DFT results

[PBEsol ΔSCF on r2SCAN+rVV10 geometries] bare Si(100), with buckled dimers (p(2×2)), Si atom (in C3H10NSi; bonded to N and 3 C) of reacted SiMe3(NHSiMe3) (split into C3H9Si (on Si) and C3H10NSi (on Si)), coverage 0.85 per nm² (remark: its lab check passed, but had no case like this; other products may be lower): E_B(Si 2p3/2) (adsorbate-free surface E_vac = 0, calibrated to one experimental line) = 105.34 eV, ΔBE(Si 2p3/2) vs. the substrate peak = 1.00 eV